First-principles data

| crystal | symmetry | method | result |
|---|---|---|---|
| orthorhombic WCrCo intermetallic | Imma, no. 74 | PET-OMat-S (machine-learned potential) | lowest optical phonon at the zone centre (negative if imaginary) 107.7 cm⁻¹ |
| RuNi7Ge4 | P-3m1 | PBEsol | volume 11.7 Å³/atom |